DFT results

We ran transition-state theory on rev-vdW-DF2//r²SCAN+rVV10 on bis(ethylcyclopentadienyl)ruthenium adsorbed on non-crystalline RuO2 skin on Ru(0001) carrying 3.8 OH groups per nm² (native oxide of ruthenium, modelled) (1.57 nm² cell) (remark: not checked against measurements; its electronic state is in doubt; one patch of a glass that a learned potential made) and found that its Arrhenius Ea for molecular desorption at 250 °C is 0.92 eV, its log10(k_des/s⁻¹) for molecular desorption at 150 °C is 6.4, its log10(k_des/s⁻¹) for molecular desorption at 250 °C is 8.5, its log10(k_des/s⁻¹) for molecular desorption at 350 °C is 9.9 and its log10(k_des/s⁻¹) for molecular desorption at 450 °C is 10.9.

We ran transition-state theory on optB88-vdW//r²SCAN+rVV10 on hydridodimethylaluminium adsorbed on bare Ru(0001) (1.01 nm² cell) (remark: not checked against measurements) and found that its Arrhenius Ea for molecular desorption at 250 °C is 2.30 eV, its log10(k_des/s⁻¹) for molecular desorption at 150 °C is -8.6, its log10(k_des/s⁻¹) for molecular desorption at 250 °C is -3.4, its log10(k_des/s⁻¹) for molecular desorption at 350 °C is 0.2 and its log10(k_des/s⁻¹) for molecular desorption at 450 °C is 2.7.

When tetrakis(dimethylamido)hafnium adsorbed on a full inhibitor layer of aniline (bound by aniline → C6H6N* + ½ H2; 3.4 per nm²), less one molecule per cell, on clean tungsten-terminated WC(0001) (0.88 nm² cell) is calculated with transition-state theory on rev-vdW-DF2//r²SCAN+rVV10 (remark: not checked against measurements; crowded by its periodic images; the layer has a lower form; with estimated vibrations), the Arrhenius Ea for molecular desorption at 250 °C is 0.91 eV, the log10(k_des/s⁻¹) for molecular desorption at 150 °C is 8.2, the log10(k_des/s⁻¹) for molecular desorption at 250 °C is 10.3 and the log10(k_des/s⁻¹) for molecular desorption at 350 °C is 11.7.

When TiBr4 adsorbed on bare TiN(100) (1.16 nm² cell) is calculated with transition-state theory on rev-vdW-DF2//r²SCAN+rVV10 (remark: not checked against measurements), the Arrhenius Ea for molecular desorption at 250 °C is 3.67 eV, the log10(k_des/s⁻¹) for molecular desorption at 150 °C is -25.5, the log10(k_des/s⁻¹) for molecular desorption at 250 °C is -17.1, the log10(k_des/s⁻¹) for molecular desorption at 350 °C is -11.4 and the log10(k_des/s⁻¹) for molecular desorption at 450 °C is -7.4.

When ZrCl4 adsorbed on a full inhibitor layer of butanethiol (bound by BuSH + OH* → C4H9S* + H2O; 3.3 per nm²), less one molecule per cell, on amorphous HfO2 surface with an OH density of 6.7 nm⁻² (1.19 nm² cell) is calculated with transition-state theory on rev-vdW-DF2//r²SCAN+rVV10 (remark: not checked against measurements; one patch of a glass that a learned potential made; with estimated vibrations), the Arrhenius Ea for molecular desorption at 250 °C is 1.49 eV, the log10(k_des/s⁻¹) for molecular desorption at 150 °C is 1.3, the log10(k_des/s⁻¹) for molecular desorption at 250 °C is 4.7 and the log10(k_des/s⁻¹) for molecular desorption at 350 °C is 7.0.

We ran transition-state theory on optB88-vdW//r²SCAN+rVV10 on MoOCl4 adsorbed on α-cristobalite SiO2(101) with 4.9 OCH3 per nm² (1.63 nm² cell) (remark: not checked against measurements) and found that its Arrhenius Ea for molecular desorption at 250 °C is 0.67 eV, its log10(k_des/s⁻¹) for molecular desorption at 150 °C is 9.4, its log10(k_des/s⁻¹) for molecular desorption at 250 °C is 10.9, its log10(k_des/s⁻¹) for molecular desorption at 350 °C is 11.9 and its log10(k_des/s⁻¹) for molecular desorption at 450 °C is 12.6.

When HfCl4 adsorbed on a full inhibitor layer of imidazole (bound by imidazole → C3H3N2* + ½ H2; 6.1 per nm²), less one molecule per cell, on bare W(110) (1.48 nm² cell) is calculated with transition-state theory on r²SCAN+rVV10 (remark: not checked against measurements; the inhibitors move aside, over an unknown barrier; with estimated vibrations), the Arrhenius Ea for molecular desorption at 250 °C is 1.40 eV, the log10 A (s⁻¹), molecular desorption, 250 °C is 18.3, the log10(k_des/s⁻¹) for molecular desorption at 150 °C is 1.6, the log10(k_des/s⁻¹) for molecular desorption at 250 °C is 4.8 and the log10(k_des/s⁻¹) for molecular desorption at 350 °C is 7.0.

We ran transition-state theory on r²SCAN+rVV10 on MoO2Cl2 adsorbed on a full inhibitor layer of butylphosphonic acid (bound by BuPO3H2 → PC4H10O3* + ½ H2; 5.4 per nm²), less one molecule per cell, on bare Co(0001) (1.47 nm² cell) (remark: not checked against measurements; it binds more strongly between the inhibitors; rates may be too high at low temperature; with estimated vibrations) and found that its Arrhenius Ea for molecular desorption at 400 °C is 0.50 eV, its log10 A (s⁻¹), molecular desorption, 400 °C is 16.4, its log10(k_des/s⁻¹) for molecular desorption at 250 °C is 11.6 and its log10(k_des/s⁻¹) for molecular desorption at 400 °C is 12.7.